Computed values

Within PBEsol+DMFT, LaRu2P2 (Fmmm) is found to have a largest long-lived d-shell local moment in the paramagnetic state of 0.047 μB, a max. instantaneous d moment of 1.446 μB and a mass enhancement factor of 1.057.
SnPt2S4Se2 (P3m1) (+3% uniaxial strain along [1-100], other dimensions held) was studied in r2SCAN+D3(BJ), where its elastic strain energy equals 9.797 meV per atom and its uniaxial tensile stress (negative in compression) equals 4.886 GPa.